Relaxed structures from a DFT study of the gas-phase oxidative addition Cu(hfac) + H2O → CuH(hfac)(OH); hfac: hexafluoroacetylacetonate

They can include metastable forms and fragments. Learned potentials proposed many of the starting structures.

A free molecule (5 C, 1 Cu, 6 F, 3 H and 3 O atoms, singlet), relaxed in ωB97X-D3(BJ):
18
pbc="F F F"
Cu -0.404 2.022 0.616
H -0.377 2.888 1.732
O -0.961 3.585 0.031
H -1.017 4.319 0.652
O 0.214 0.533 1.569
C 0.408 -0.617 1.068
C 0.225 -1.037 -0.244
H 0.443 -2.068 -0.511
C -0.239 -0.146 -1.234
O -0.531 1.06 -1.092
C -0.431 -0.666 -2.68
F -0.083 -1.957 -2.808
F 0.319 0.051 -3.526
F -1.715 -0.545 -3.04
C 0.919 -1.628 2.118
F 2.081 -1.202 2.636
F 1.119 -2.849 1.598
F 0.03 -1.743 3.115

The reactants' complex (5 C, 1 Cu, 6 F, 3 H and 3 O atoms, singlet), relaxed in ωB97X-D3(BJ):
18
pbc="F F F"
Cu -0.652 0.419 -2.119
O 0.357 -1.116 -1
C 0.482 -0.938 0.228
C 0.049 0.15 1.018
H 0.255 0.113 2.085
C -0.622 1.278 0.529
O -0.977 1.57 -0.645
C -1.006 2.386 1.541
F -0.385 3.534 1.221
F -2.33 2.606 1.505
F -0.678 2.086 2.809
C 1.225 -2.097 0.946
F 0.567 -3.253 0.755
F 2.46 -2.235 0.431
F 1.354 -1.916 2.271
O -0.373 -0.737 -3.729
H 0.163 -1.456 -3.356
H 0.113 -0.396 -4.49
